DFT results

LDA gives Cu2GeSe4 (101) in I-42m (thickness t = 9.5 Å) a work function of 5.60 eV.